Calculated properties

According to r2SCAN+rVV10, YH2Br (P-3m1) has a mean on site force constant (Y) of 182 N/m, a mean on site force constant (H) of 63 N/m and a mean on site force constant (Br) of 81 N/m.
At the r²SCAN level, La2MoSiO8 (P21/c) (at 300 K) shows a lattice thermal conductivity of 1.6 W/(m K), an isotopically pure lattice thermal conductivity of 1.6 W/(m K), a lattice thermal conductivity in 100 nm grains of 1.5 W/(m K), a lattice thermal diffusivity of 0.72 mm²/s, an isochoric heat capacity of 2.28 MJ/(m³ K) and a heat capacity weighted anharmonic linewidth percent of frequency of 2.8.
According to r²SCAN, MoCr2Si6 (C222) has a rms displacement at 298 K (Mo, a) of 0.041 Å, a rms displacement at 298 K (Mo, b) of 0.044 Å, a rms displacement at 298 K (Mo, c) of 0.046 Å, a rms displacement at 298 K (Cr, a) of 0.051 Å, a rms displacement at 298 K (Cr, b) of 0.049 Å and a rms displacement at 298 K (Cr, c) of 0.050 Å.
According to r²SCAN, La3Ni4Ga2 (C2/m) has a superconducting temperature at other mu star (0.10) of 4.0 K and a superconducting temperature at other mu star (0.16) of 2.1 K.